TiNbCo4 [Pmma] by r²SCAN (remark: doubtful) => magnetic moment 0.9 μ_B/atom
orthorhombic Co2PdSiO4 [Fmm2], (001) in-plane biaxial strain of +1.5% by mBEEF => magnetic moment 0.8 μ_B/atom
trigonal Eu2H3Cl [P-3m1] by LDA => magnetic moment 2.3 μ_B/atom
tetragonal uranium diantimonide [P4/nmm] by LDA (remark: not the ground state) => magnetic moment 0.6 μ_B/atom
cubic RaSrCaFeS6 [F-43m], AFM stacking of FM (111) layers by HSE03 => magnetic moment 0.0 μ_B/atom
cubic ZrCo4Cu [F-43m], moments aligned in the same direction by GGA-PBEsol => magnetic moment 0.7 μ_B/atom
rhombohedral MnZn4Sn [R3m] by BEEF-vdW => magnetic moment 0.0 μ_B/atom
corundum-type V2O3 [R-3c], at 9 GPa by HSE => magnetic moment 0.8 μ_B/atom
rhombohedral NaRhF6 [R-3], (0001) in-plane biaxial strain of +0.5% by HSE => magnetic moment 0.2 μ_B/atom
orthorhombic Fe3Ir [Immm] by r²SCAN => magnetic moment 2.4 μ_B/atom
cubic SmIr3B [Pm-3m], (001) in-plane biaxial strain of +1.5% by r²SCAN (remark: doubtful: the cells may be in different spin or electronic states, so their differences needn't come from the stated change) => magnetic moment 1.0 μ_B/atom
hexagonal FeCo3Ni3 [P63/m], (0001) in-plane biaxial strain of -1.2% by GGA-PBEsol => magnetic moment 1.3 μ_B/atom
monoclinic Zr2Ti2CrN5 [Cm], magnetic moments in a 120° spiral by LDA => magnetic moment 0.0 μ_B/atom
trigonal plutonium(III) oxysulfide [P-3m1] by optB88-vdW+U => magnetic moment 2.0 μ_B/atom
rhombohedral Ba2OsBiO6 [R-3] by HSE => magnetic moment 0.3 μ_B/atom
tetragonal WCo8 [I4/mmm] by HSE => magnetic moment 1.7 μ_B/atom
orthorhombic ScFeC2 [Amm2] by HSE => magnetic moment 0.4 μ_B/atom
SrEu3Mg4 [P4/mmm] by GGA-PBEsol => magnetic moment 2.7 μ_B/atom
V2Sn2S7Se [P3m1], on the lattice of Nb2Sn2S7Se by LDA => magnetic moment 0.2 μ_B/atom
orthorhombic Ba4TiRuO8 [Cmmm], cell parameters taken from Sr4TiRuO8 by r2SCAN-L => magnetic moment 0.1 μ_B/atom
rhombohedral TiRhCoPb [R3m] by MS1 => magnetic moment 0.0 μ_B/atom
orthorhombic SrMn3O4 [Cmmm] by r2SCAN-L => magnetic moment 1.4 μ_B/atom
CuAs2O6 [P-1], -2.4% uniaxial strain along [010] by CAM-B3LYP => magnetic moment 0.1 μ_B/atom
tetragonal Ni3Cd [I4/mmm] by BEEF-vdW => magnetic moment 0.2 μ_B/atom